DFT results

perovskite SrHfO3 with 2 Bi for Sr and 1 Sr vacancy in 8 formula units, lowest arrangement found, stress-free, space group Pm, pseudocubic axes a ≤ b ≤ c, single domain at 0 K and fixed strain by LDA (remark: the same calculation in r2SCAN+rVV10 missed its lab check; the cell is polar, so this may be a frozen ferroelectric's response) -> Tr(ε_static)/3 34.8, static dielectric tensor component ε_aa 40.9, static ε_r along b 28.9, ε_c(0) 34.6
La,H-codoped t-Hf0.5Zr0.5O2 (P42/nmc) with 3.12% La on the cation sublattice and 1.56% H on the anion sublattice, fully relaxed, single Zr16Hf15LaO63H SQS by PBEsol (remark: the same calculation in r2SCAN+rVV10 missed its lab check) -> mean static dielectric constant at fixed strain 62.6, lowest principal static κ at fixed strain 20.1, middle eigenvalue of the static dielectric tensor at fixed strain 74.1, maximum principal value of the clamped static dielectric tensor (constant strain) 93.6